| formula | space group | case | functional | result |
|---|---|---|---|---|
| C1 S1 Ta2 | Amm2 | +2.4% (001) biaxial strain | PBEsol | total energy per atom referenced to zero strain 10.20 meV atom⁻¹; ⟨σ_∥⟩ (tension positive) 4.867 GPa |
| Hg3S2Se | P3m1 | - | r2SCAN | enthalpy of formation -0.2 eV/atom |
| boron antimonide | - | free-standing 2D crystal | r2SCAN | electron affinity 4.2 eV |
| Ge5 N8 Si1 | R-3m | -2% (10-10) biaxial strain | PBEsol | mean atomic volume 9 Å³/atom |